formula, system, method, remark, result
Ru cluster with 2 atoms on a free-standing MoS₂ single layer containing V_S at one in 16 top S sites, "most stable configuration found, no reaction with the surface", r²SCAN+rVV10, this method missed its lab check; each separated part has a vacancy of its own, per-atom dissociation energy of the supported cluster into isolated adatoms -0.57 eV; detachment energy of one atom to an isolated adatom -1.13 eV
6-atom rhodium nucleus on the clean distorted cubic TaN(100) surface, "most stable configuration found, no reaction with the surface", RPBE, "the same calculation in r2SCAN+rVV10 missed its lab check; rests on an intact structure that is metastable against reacting with the surface; a soft, vacancy-free slab, unlike the real crystal", "per-atom dissociation energy of the supported cluster into isolated adatoms 0.60 eV; energy per metal atom referenced to the bulk phase of the metal 0.54 eV; cohesive energy per atom of the adsorbed cluster, including its bonding to the surface, vs. free atoms (positive = bound) 4.45 eV"
a 6-atom Ag cluster on α-cristobalite SiO2(101) with 4.9 single silanols per nm², "lowest form found, unreacted with the surface", DFT (PBEsol), the same calculation in r2SCAN+rVV10 missed its lab check; a cluster changed between flat and heaped in this method; the flat form isn't level, "per-atom dissociation energy of the supported cluster into isolated adatoms 1.55 eV; detachment energy of one atom to an isolated adatom 2.39 eV; energy per metal atom referenced to the bulk phase of the metal 1.31 eV; cohesive energy per atom of the adsorbed cluster, including its bonding to the surface, vs. free atoms (positive = bound) 1.78 eV; binding energy relative to separate adsorbed clusters of 4 and 2 atoms (positive if bound) 1.80 eV; binding energy relative to separate adsorbed clusters of 3 and 3 atoms (positive if bound) 2.79 eV"
a 5-atom W cluster on monolayer WS2, "lowest form found, unreacted with the surface", r²SCAN+rVV10, this method missed its lab check; rests on an intact structure that is metastable against reacting with the surface, "per-atom dissociation energy of the supported cluster into isolated adatoms 3.18 eV; detachment energy of one atom to an isolated adatom 4.03 eV; energy per metal atom referenced to the bulk phase of the metal 3.75 eV; cohesive energy per atom of the adsorbed cluster, including its bonding to the surface, vs. free atoms (positive = bound) 4.60 eV; binding energy relative to separate adsorbed clusters of 3 and 2 atoms (positive if bound) 6.30 eV"
Ag_5 cluster on the clean Ti-terminated TiN(111) surface, "most stable configuration found, no reaction with the surface", RPBE, the same calculation in r2SCAN+rVV10 missed its lab check; the program warned about an electronic state; the slab's magnetism may be an artefact, "per-atom dissociation energy of the supported cluster into isolated adatoms 0.02 eV; energy per metal atom referenced to the bulk phase of the metal -0.50 eV; cohesive energy per atom of the adsorbed cluster, including its bonding to the surface, vs. free atoms (positive = bound) 2.52 eV; binding energy relative to separate adsorbed clusters of 3 and 2 atoms (positive if bound) -0.04 eV"
"a 3-atom Ir cluster on bare Si(100), with buckled dimers (p(2×2))", "lowest form found, including any reaction with the surface", DFT (PBEsol), "the same calculation in r2SCAN+rVV10 missed its lab check; an atom lies within the surface; includes the cost of raising sunken adatoms to the surface; it reacts with the surface, and a lower structure may well be missing", per-atom dissociation energy of the supported cluster into isolated adatoms 0.86 eV
Sn_5 cluster on the clean α-Al₂O₃(0001) surface, "most stable configuration found, no reaction with the surface", DFT (PBEsol), the same calculation in r2SCAN+rVV10 missed its lab check; the flat form isn't level, per-atom dissociation energy of the supported cluster into isolated adatoms 1.13 eV; detachment energy of one atom to an isolated adatom 1.24 eV; binding energy relative to separate adsorbed clusters of 3 and 2 atoms (positive if bound) 1.65 eV
adsorbed cobalt cluster of 2 atoms on graphene, "most stable configuration found, no reaction with the surface", rev-vdW-DF2, the same calculation in r2SCAN+rVV10 missed its lab check, "per-atom dissociation energy of the supported cluster into isolated adatoms 0.89 eV; detachment energy of one atom to an isolated adatom 1.77 eV; energy per metal atom referenced to the bulk phase of the metal 3.13 eV; cohesive energy per atom of the adsorbed cluster, including its bonding to the surface, vs. free atoms (positive = bound) 2.04 eV"
supported Bi_2 cluster on bare AlN(101̄0), "most stable configuration found, no reaction with the surface", HSE06+D3(BJ)//r²SCAN+rVV10, the same calculation in r2SCAN+rVV10 missed its lab check, "per-atom dissociation energy of the supported cluster into isolated adatoms 0.71 eV; detachment energy of one atom to an isolated adatom 1.42 eV; cohesive energy per atom of the adsorbed cluster, including its bonding to the surface, vs. free atoms (positive = bound) 3.02 eV"
"Al_4 on bare Ge(100)-p(2×2) featuring buckled surface dimers, no passivation", "most stable configuration found, no reaction with the surface", r²SCAN+rVV10, this method missed its lab check, "per-atom dissociation energy of the supported cluster into isolated adatoms 0.48 eV; energy per metal atom referenced to the bulk phase of the metal 0.26 eV; cohesive energy per atom of the adsorbed cluster, including its bonding to the surface, vs. free atoms (positive = bound) 3.48 eV; binding energy relative to separate adsorbed clusters of 2 and 2 atoms (positive if bound) -0.63 eV"
a 4-atom Sb cluster on Cu(111), "lowest form found, unreacted with the surface", DFT (PBEsol), the same calculation in r2SCAN+rVV10 missed its lab check, "per-atom dissociation energy of the supported cluster into isolated adatoms 0.33 eV; detachment energy of one atom to an isolated adatom 0.41 eV; cohesive energy per atom of the adsorbed cluster, including its bonding to the surface, vs. free atoms (positive = bound) 3.83 eV; binding energy relative to separate adsorbed clusters of 2 and 2 atoms (positive if bound) 0.60 eV"
Cu3 cluster on Rh(111), "most stable configuration found, no reaction with the surface", DFT (PBEsol), the same calculation in r2SCAN+rVV10 missed its lab check, "per-atom dissociation energy of the supported cluster into isolated adatoms 0.27 eV; detachment energy of one atom to an isolated adatom 0.56 eV; energy per metal atom referenced to the bulk phase of the metal 0.38 eV; cohesive energy per atom of the adsorbed cluster, including its bonding to the surface, vs. free atoms (positive = bound) 3.70 eV"
Sn_4 adsorbed on the (2×2) O(hcp)/Ru(0001) surface at 0.25 ML O coverage, "most stable configuration found, no reaction with the surface", DFT (PBEsol), the same calculation in r2SCAN+rVV10 missed its lab check, per-atom dissociation energy of the supported cluster into isolated adatoms 0.01 eV; detachment energy of one atom to an isolated adatom -0.32 eV; binding energy relative to separate adsorbed clusters of 2 and 2 atoms (positive if bound) 0.11 eV
cluster of 2 cobalt atoms on an octahedrally coordinated (1T) SnS₂ monolayer, "lowest-energy structure found, surface reactions included", r²SCAN+rVV10, "this method missed its lab check; it reacts with the surface, and a lower structure may well be missing", "per-atom dissociation energy of the supported cluster into isolated adatoms 0.17 eV; cohesive energy per atom of the adsorbed cluster, including its bonding to the surface, vs. free atoms (positive = bound) 4.15 eV"
supported Rh_4 cluster on bare ZrN(100), "most stable configuration found, no reaction with the surface", r²SCAN+rVV10, this method missed its lab check, "per-atom dissociation energy of the supported cluster into isolated adatoms 0.39 eV; energy per metal atom referenced to the bulk phase of the metal 0.84 eV; cohesive energy per atom of the adsorbed cluster, including its bonding to the surface, vs. free atoms (positive = bound) 4.95 eV; binding energy relative to separate adsorbed clusters of 2 and 2 atoms (positive if bound) 0.37 eV"
a 2-atom Ru cluster on Pt(111), "lowest form found, unreacted with the surface", DFT (PBEsol), the same calculation in r2SCAN+rVV10 missed its lab check; its magnetic state differs between methods, "per-atom dissociation energy of the supported cluster into isolated adatoms 0.47 eV; detachment energy of one atom to an isolated adatom 0.93 eV; energy per metal atom referenced to the bulk phase of the metal 2.03 eV; cohesive energy per atom of the adsorbed cluster, including its bonding to the surface, vs. free atoms (positive = bound) 5.74 eV"
supported W_4 cluster on bare GaN(101̄0), "most stable configuration found, no reaction with the surface", rev-vdW-DF2, the same calculation in r2SCAN+rVV10 missed its lab check; rests on an intact structure that is metastable against reacting with the surface; the flat form isn't level, "per-atom dissociation energy of the supported cluster into isolated adatoms 1.09 eV; detachment energy of one atom to an isolated adatom 1.83 eV; energy per metal atom referenced to the bulk phase of the metal 2.68 eV; cohesive energy per atom of the adsorbed cluster, including its bonding to the surface, vs. free atoms (positive = bound) 6.06 eV; binding energy relative to separate adsorbed clusters of 2 and 2 atoms (positive if bound) 1.88 eV"
a 2-atom W cluster on monolayer 1T-HfS2, "lowest form found, unreacted with the surface", rev-vdW-DF2, the same calculation in r2SCAN+rVV10 missed its lab check; rests on an intact structure that is metastable against reacting with the surface, "per-atom dissociation energy of the supported cluster into isolated adatoms -0.33 eV; detachment energy of one atom to an isolated adatom -0.66 eV; energy per metal atom referenced to the bulk phase of the metal 3.96 eV; cohesive energy per atom of the adsorbed cluster, including its bonding to the surface, vs. free atoms (positive = bound) 4.78 eV"
Mo5 cluster on Ag(111), "most stable configuration found, no reaction with the surface", r²SCAN+rVV10, this method missed its lab check; rests on an intact structure that is metastable against reacting with the surface; the program warned about an electronic state, "per-atom dissociation energy of the supported cluster into isolated adatoms 1.59 eV; detachment energy of one atom to an isolated adatom 1.83 eV; energy per metal atom referenced to the bulk phase of the metal 2.46 eV; cohesive energy per atom of the adsorbed cluster, including its bonding to the surface, vs. free atoms (positive = bound) 3.53 eV; binding energy relative to separate adsorbed clusters of 3 and 2 atoms (positive if bound) 1.94 eV"
Co3 cluster on Mo(110), "most stable configuration found, no reaction with the surface", r²SCAN+rVV10, this method missed its lab check; its magnetic state differs between methods, "per-atom dissociation energy of the supported cluster into isolated adatoms 0.19 eV; detachment energy of one atom to an isolated adatom 0.32 eV; cohesive energy per atom of the adsorbed cluster, including its bonding to the surface, vs. free atoms (positive = bound) 4.43 eV"
Ta_3/β-Mo₂N(001) (bare surface), "most stable configuration found, no reaction with the surface", RPBE, the same calculation in r2SCAN+rVV10 missed its lab check; rests on an intact structure that is metastable against reacting with the surface, "per-atom dissociation energy of the supported cluster into isolated adatoms 0.52 eV; detachment energy of one atom to an isolated adatom 1.01 eV; energy per metal atom referenced to the bulk phase of the metal 1.55 eV; cohesive energy per atom of the adsorbed cluster, including its bonding to the surface, vs. free atoms (positive = bound) 5.92 eV"
a 3-atom Ag cluster on bare TaC(100), "lowest form found, unreacted with the surface", DFT (PBEsol), the same calculation in r2SCAN+rVV10 missed its lab check, "per-atom dissociation energy of the supported cluster into isolated adatoms 0.45 eV; detachment energy of one atom to an isolated adatom 0.81 eV; energy per metal atom referenced to the bulk phase of the metal 0.82 eV; cohesive energy per atom of the adsorbed cluster, including its bonding to the surface, vs. free atoms (positive = bound) 2.27 eV"
Rh_4 cluster on the clean W-terminated WC(0001) surface, "most stable configuration found, no reaction with the surface", DFT (PBEsol), "the same calculation in r2SCAN+rVV10 missed its lab check; a larger cell may hold a lower, longer shape", "per-atom dissociation energy of the supported cluster into isolated adatoms 0.23 eV; detachment energy of one atom to an isolated adatom 0.34 eV; energy per metal atom referenced to the bulk phase of the metal -0.29 eV; cohesive energy per atom of the adsorbed cluster, including its bonding to the surface, vs. free atoms (positive = bound) 6.97 eV; binding energy relative to separate adsorbed clusters of 2 and 2 atoms (positive if bound) 0.74 eV"
a 6-atom Rh cluster on β-Si3N4(10-10) with 4.5 NH2 and 4.5 NH per nm², "lowest form found, unreacted with the surface", HSE06+D3(BJ)//r²SCAN+rVV10, the same calculation in r2SCAN+rVV10 missed its lab check; an atom lies within the surface, "per-atom dissociation energy of the supported cluster into isolated adatoms 1.13 eV; cohesive energy per atom of the adsorbed cluster, including its bonding to the surface, vs. free atoms (positive = bound) 3.05 eV; binding energy relative to separate adsorbed clusters of 4 and 2 atoms (positive if bound) 2.78 eV"